Computed values

crystal & space group & system & theory & remark & result \\
\hline
β-Si3N4(0001) with 6.0 NH2 and 6.0 NH per nm², after 6.0 exchanges per nm² of NH2 for Cl & - & one impact of a neutral 50 eV Ar atom, incident along the normal, on a line that passes 0.08 Å from H 0.7 Å above the top and 0.49 Å from N 0.1 Å below the top, slab at 0 K & r2SCAN & not checked against measurements; a longer run might end differently; one trajectory, not a mean & total-energy difference, final state (relaxed slab, departed species at rest) minus initial state (undisturbed slab, free projectile) 10.26 eV \\
interstitial C near the interface of nitrided SiO2 on 4H-SiC(11-20) & - & 0.9 Å into the amorphous SiO2 from interface 2, bonded to 1 N at charge +2, bonded to 1 H + 1 O + 2 Si at charge -2 & HISS & one site in one model; shallow levels aren't counted; the defect moves or rebonds away from this site & equilibrium charge state for E_F = E_VBM of 4H-SiC 2 e; equilibrium charge state at E_F = E_C in 4H-SiC -1 e \\
amorphous In-Zn oxide (In:Zn = 2:1) & - & In atom (bonded to 5 O; 2.99 Å from the defect) at interstitial H (charge +1; as a hydroxyl; nearest metals Zn at 2.3 Å, In at 2.6 Å, In at 2.7 Å, In at 2.8 Å and In at 3.0 Å) & r2SCAN & not checked against measurements; a learned potential made the glass; without the cell's charged background, about 0.2 eV higher per unit of positive charge; with the core hole its sign may differ & In 1s BE shift (initial state only) vs. mean In BE of the defect-free film -0.12 eV; initial-state In 1s core-level binding energy shift relative to the same atom in the defect-free structure 0.14 eV \\
(Zn, Hf)-codoped w-AlN with Zn on 8.33% and Hf on 8.33% of cation sites & - & (0001) epitaxial film, biaxial strain of -1%, alloy modelled by one Al₄₀Zn₄Hf₄N₄₈ SQS, spatially uniform P reversal passing through hexagonal BN-like layers & r2SCAN+rVV10 & this method missed its lab check; real films switch at far lower fields & intrinsic coercive field from the maximum slope of the switching path, forward 35.5 MV/cm; intrinsic coercive field from max. dE/dP along the path, backward switching 35.5 MV/cm \\
bare Cu2O(111) & - & surface O atom (bonded to 3 Cu, and to Ga of the adsorbate; 0.3 Å below the adsorbate-free surface's top heavy atom) beside reacted GaMe3 (split into C2H6Ga (on O) and CH3O (with O from the slab, with no bond to the surface)), coverage 0.81 per nm² & r2SCAN ΔSCF on r2SCAN+rVV10 geometries & its lab check passed, but had no case like this; another termination may be more stable; the surface is metastable, as it has a lower form; includes a rearrangement of the slab; other products may be lower & O 1s core-level binding energy (CLBE, from the surface's pre-adsorption vacuum level, aligned to one measured peak) 535.74 eV; O 1s core-level shift with respect to the substrate line 0.01 eV; ΔBE_initial(O 1s) vs. substrate peak -0.23 eV; final-state contribution to the O 1s core-level shift relative to the substrate peak 0.24 eV \\
amorphous ternary oxide containing gallium and zinc in a mole ratio of 5 to 1 & - & O atom (bonded to 2 Ga and 1 Zn; 3.18 Å from the defect) at an O vacancy holding one H (charge +1; as H on metal; the missing O was bonded to 3 Ga; nearest metals Ga at 1.6 Å, Ga at 1.9 Å, Ga at 3.0 Å, Ga at 3.2 Å and Ga at 3.6 Å) & r2SCAN & such values missed their lab check; a learned potential made the glass; includes a lasting rearrangement of the glass; the sign means little, as η is near 1 & electric quadrupole coupling constant C_Q of the O-17 nucleus 5.60 MHz; electric field gradient asymmetry parameter 0.96 \\
glassy InGaZnO₄ & - & O atom (bonded to 3 In and 1 Zn; 3.41 Å from the defect) at an O vacancy with one H 2.1 Å away (charge -1; as H on metal; the missing O was bonded to 1 Ga and 2 Zn; the metals nearest to the vacant site are Zn at 1.4 Å, Ga at 1.6 Å, Zn at 2.8 Å, Zn at 3.4 Å and Zn at 3.6 Å) & r2SCAN & not checked against measurements; a learned potential made the glass; metals trap two of the electrons, and in HSE06 such forms are almost never as stable as charge +1; without the cell's charged background, about 0.2 eV higher per unit of positive charge; with the core hole its sign may differ & O 1s BE shift (initial state only) vs. mean O BE of the defect-free film -0.03 eV; initial-state O 1s core-level binding energy shift relative to the same atom in the defect-free structure -0.11 eV \\
EtSH adsorbed on α-cristobalite SiO2(101) with 4.9 Si-H per nm² & - & coverage 0.61 per nm², intact & ωB97M-V//r2SCAN+rVV10 & not checked against measurements & adsorption energy (negative if bound) -0.35 eV \\
amorphous multicomponent oxide with In, Ga and Zn cations in a mole ratio of 1:1:4 & - & O atom (bonded to 4 Zn; 3.08 Å from the defect) at interstitial H (charge -1; as H on metal; nearest metals Zn at 1.6 Å, Ga at 2.2 Å, Ga at 2.6 Å, Ga at 3.0 Å and Zn at 3.1 Å) & r2SCAN & not checked against measurements; a learned potential made the glass; usually not the lowest form at this charge; includes a lasting rearrangement of the glass; without the cell's charged background, about 0.2 eV higher per unit of positive charge; with the core hole its sign may differ & O 1s BE shift (initial state only) vs. mean O BE of the defect-free film -0.12 eV; initial-state O 1s core-level binding energy shift relative to the same atom in the defect-free structure -0.12 eV \\
ordered Hf₀.₅Zr₀.₅O₂ & Pc & defect pair of a N substitutional on O and an Y substitutional on Hf (N(O)–Y(Hf)), polar orthorhombic phase, Hf and Zr in alternate (001) planes, charge +3, spin 1/2, on the O site with 2 Hf and 1 Zr at a mean 2.11 Å, about C1 symmetry, nucleus: Y with 7 O at 2.09 to 2.77 Å and 1 N at 2.34 Å, part of the defect, 2.34 Å from the atom with the most spin & r2SCAN on HSE06 geometries & - & spin density integrated over the atom's Voronoi cell 0.021 electrons \\
amorphous ternary oxide containing indium and gallium in a mole ratio of 1 to 2 & - & Ga atom (bonded to 3 O and 1 H; to 4 O without the defect; 1.69 Å from the defect) at an O vacancy holding two H (charge +2; as one H on metal and a hydroxyl; the missing O was bonded to 2 Ga; nearest metals Ga at 1.8 Å, Ga at 2.0 Å, Ga at 2.7 Å, In at 3.3 Å and In at 3.5 Å) & r2SCAN & such values missed their lab check; a learned potential made the glass & ⁷¹Ga C_Q -25.9 MHz; electric field gradient asymmetry parameter 0.39 \\
rocksalt-structured ZnS with substitutional Mg at a cation fraction of 25% & - & cell and ions relaxed to zero stress, single Zn₃₆Mg₁₂S₄₈ SQS cell & HSE06 on r2SCAN+rVV10 geometries & not checked against measurements & valence-band-edge shift from the wurtzite phase, referenced to the anions 0.26 eV; lowest unoccupied level relative to that of the wurtzite phase, aligned at the anions -1.94 eV \\